Computed values

rhombohedral Ta3Nb3C4P2 (space group R32, #155) by DFT (PBE) (remark: doubtful: the cell and its end members may not have kept one structure) -> energy of mixing from TaNbC2 and TaNbP2 in the P-6m2 structure 222.9 meV/atom